Simulation summary

Within DFT-r2SCAN, Ti in an interstitial position (Tiᵢ) in monoclinic hafnium oxide (M_tot = 0 μ_B at q = +4, M_tot = 1 μ_B at q = +3) (remark: from an extrapolated curve; such barriers missed their lab check, and real ones can be far lower) is found to have a height of the crossing point above the initial-state minimum in the configuration coordinate diagram, electron capture at q = +4 of 1.33 eV.